Calculated properties

Crystal  Space group  Case  Method  Remark  Result
CsNbS3  #186  -  an independent-particle absorption spectrum (r2SCAN+rVV10, shifted to HSE06's gap)  -  E(α = 1 μm⁻¹) 1.68 eV; ion-clamped dielectric constant within the independent-particle approximation (IPA) 6.80; polarization-dependent absorption edge shift 0.22 eV; calculated optical absorption edge minus bandgap 0.57 eV
Ba4LaSbTe4  #139  -  r2SCAN+rVV10 with independent particles and HSE06's gap, where absorption reaches 1 per μm  -  E(α = 1 μm⁻¹) 0.73 eV
Sn3Ir2Te3  #148  gap: own, wavelength: 589, thickness: 500  r2SCAN+rVV10 with independent particles and r2SCAN+rVV10's gap, where absorption reaches 1 per μm  -  E(α = 1 μm⁻¹) 0.56 eV
SbCl4F  #82  -  r2SCAN+rVV10 with independent particles and HSE06's gap, where absorption reaches 1 per μm  by direct transitions alone, 0.23 eV above the indirect gap  E(α = 1 μm⁻¹) 3.03 eV
Cs3Au3Sb2  #166  -  an independent-particle absorption spectrum (r2SCAN, shifted to HSE06's gap)  by direct transitions alone, 0.08 eV above the indirect gap  E(α = 1 μm⁻¹) 1.86 eV
α-tellurium(IV) oxide  -  -  r2SCAN with independent particles and HSE06's gap, where absorption reaches 1 per μm  by direct transitions alone, 0.06 eV above the indirect gap  E(α = 1 μm⁻¹) 4.21 eV
LaMgSnH  P-6m2  -  r2SCAN with independent particles and G0W0's gap, where absorption reaches 1 per μm  -  E(α = 1 μm⁻¹) 1.27 eV
zincblende gallium(III) antimonide  -  -  r2SCAN+rVV10 with independent particles and G0W0's gap, where absorption reaches 1 per μm  -  E(α = 1 μm⁻¹) 0.98 eV
shannonite dilead oxide carbonate  -  gap: HSE06, wavelength: 589, thickness: 500  r2SCAN+rVV10 with independent particles and HSE06's gap, where absorption reaches 1 per μm  by direct transitions alone, 0.13 eV above the indirect gap  E(α = 1 μm⁻¹) 4.60 eV
Na2ZnS2  #72  -  r2SCAN+rVV10 with independent particles and HSE06's gap, where absorption reaches 1 per μm  -  E(α = 1 μm⁻¹) 3.68 eV
ordered Mg0.5Hg0.5O  #166  -  r2SCAN+rVV10 with independent particles and HSE06's gap, where absorption reaches 1 per μm  by direct transitions alone, 0.72 eV above the indirect gap  E(α = 1 μm⁻¹) 3.87 eV
AgRa2O3  C2/m  -  r2SCAN with independent particles and r2SCAN's gap, where absorption reaches 1 per μm  by direct transitions alone, 0.11 eV above the indirect gap  E(α = 1 μm⁻¹) 0.76 eV
PdSeO4 (palladium(II) selenate)  #15  -  r2SCAN+rVV10 with independent particles and HSE06's gap, where absorption reaches 1 per μm  by direct transitions alone, 0.24 eV above the indirect gap  E(α = 1 μm⁻¹) 3.50 eV
Cd2SbBF4  #19  -  r2SCAN+rVV10 with independent particles and HSE06's gap, where absorption reaches 1 per μm  by direct transitions alone, 0.15 eV above the indirect gap  E(α = 1 μm⁻¹) 2.75 eV
CsKAs3  #69  -  an independent-particle absorption spectrum (r2SCAN, shifted to HSE06's gap)  by direct transitions alone, 0.11 eV above the indirect gap  E(α = 1 μm⁻¹) 0.90 eV
Ba3NbSb2NTe  #62  gap: HSE06, wavelength: 589, thickness: 100  r2SCAN with independent particles and HSE06's gap, where absorption reaches 1 per μm  -  E(α = 1 μm⁻¹) 1.27 eV
NbOCl2 (niobium(IV) oxychloride)  #31  -  r2SCAN+rVV10 with independent particles and HSE06's gap, where absorption reaches 1 per μm  by direct transitions alone, 0.21 eV above the indirect gap  E(α = 1 μm⁻¹) 2.05 eV
TiOCl2 (titanium dichloride oxide)  #71  -  an independent-particle absorption spectrum (r2SCAN+D4, shifted to HSE06's gap)  by direct transitions alone, 0.24 eV above the indirect gap  E(α = 1 μm⁻¹) 3.19 eV
Rb6Hg3Ge4O12  P1  -  r2SCAN with independent particles and HSE06's gap, where absorption reaches 1 per μm  by direct transitions alone, 0.08 eV above the indirect gap  E(α = 1 μm⁻¹) 3.43 eV
NaAsTe2  #166  -  r2SCAN+rVV10 with independent particles and G0W0's gap, where absorption reaches 1 per μm  by direct transitions alone, 0.29 eV above the indirect gap  E(α = 1 μm⁻¹) 1.52 eV
NaCaNbS4  #62  -  r2SCAN+rVV10 with independent particles and HSE06's gap, where absorption reaches 1 per μm  by direct transitions alone, 0.10 eV above the indirect gap  E(α = 1 μm⁻¹) 3.27 eV
ZnC4O4 (zinc squarate)  #82  gap: HSE06, wavelength: 589, thickness: 500  r2SCAN with independent particles and HSE06's gap, where absorption reaches 1 per μm  by direct transitions alone, 0.33 eV above the indirect gap  E(α = 1 μm⁻¹) 4.28 eV
Rb3(NO2)Br2  #1  gap: HSE06, wavelength: 589, thickness: 500  r2SCAN+rVV10 with independent particles and HSE06's gap, where absorption reaches 1 per μm  by direct transitions alone, 0.14 eV above the indirect gap  E(α = 1 μm⁻¹) 4.74 eV
RbNaSn2P2  P-3m1  -  an independent-particle absorption spectrum (r2SCAN, shifted to HSE06's gap)  -  E(α = 1 μm⁻¹) 1.15 eV; ion-clamped dielectric constant within the independent-particle approximation (IPA) 9.12; calculated optical absorption edge minus bandgap 0.17 eV
YSeF (yttrium selenide fluoride)  #194  -  r2SCAN with independent particles and HSE06's gap, where absorption reaches 1 per μm  by direct transitions alone, 0.88 eV above the indirect gap  E(α = 1 μm⁻¹) 3.59 eV
AgMoO2(AsO4)  Pnma  -  r2SCAN with independent particles and HSE06's gap, where absorption reaches 1 per μm  by direct transitions alone, 0.22 eV above the indirect gap  E(α = 1 μm⁻¹) 3.39 eV
Mg2TaN3  #12  -  r2SCAN with independent particles and HSE06's gap, where absorption reaches 1 per μm  by direct transitions alone, 1.08 eV above the indirect gap  E(α = 1 μm⁻¹) 3.23 eV
In2(BF4)F  #2  -  r2SCAN with independent particles and HSE06's gap, where absorption reaches 1 per μm  by direct transitions alone, 0.17 eV above the indirect gap  E(α = 1 μm⁻¹) 3.59 eV
RbPd2Se3  #164  -  an independent-particle absorption spectrum (r2SCAN, shifted to HSE06's gap)  by direct transitions alone, 0.12 eV above the indirect gap  E(α = 1 μm⁻¹) 1.38 eV
Te2Se  P3m1  -  r2SCAN with independent particles and optB86b-vdW's gap, where absorption reaches 1 per μm  -  E(α = 1 μm⁻¹) 0.30 eV
K3CuAu2As2  #12  -  r2SCAN+rVV10 with independent particles and HSE06's gap, where absorption reaches 1 per μm  by direct transitions alone, 0.07 eV above the indirect gap  E(α = 1 μm⁻¹) 1.46 eV
Hg3TiMoO2F8  P21  -  r2SCAN with independent particles and HSE06's gap, where absorption reaches 1 per μm  by direct transitions alone, 0.05 eV above the indirect gap  E(α = 1 μm⁻¹) 3.31 eV